DFT results

According to PBEsol on HSE06 geometries, a Ru interstitial defect in monoclinic HfO2 (charge +1, spin 1/2, about Ci symmetry, nucleus: Hf with 7 O at 2.07 to 2.26 Å and 1 Ru at 2.52 Å, 2.52 Å from the atom with the most spin, mean of 2 alike) has a net spin on the atom (in its Voronoi cell) of -0.004 electrons.

At the harmonic transition-state theory on RPBE//rev-vdW-DF2 level, the elementary step SiHF2* + * → SiF2* + H* on tetragonal WSi2(112) with Si termination shows a log10 of the forward rate constant in s⁻¹ (200 °C) of 5.0, a log10 of the forward rate constant in s⁻¹ (300 °C) of 6.2, a log10 of the forward rate constant in s⁻¹ (400 °C) of 7.1 and a log10 of the backward rate constant in s⁻¹ (300 °C, per site at unit coverages) of 6.0.